{"formula": "lattice diffusion of Cu in fcc Au", "xc": "r²SCAN", "remark": "this method missed its lab check", "substitutional Cu energy relative to the most stable Cu site there [eV]": 0.00, "substitutional copper–gold vacancy pair energy relative to the most stable copper state there [eV]": 0.42}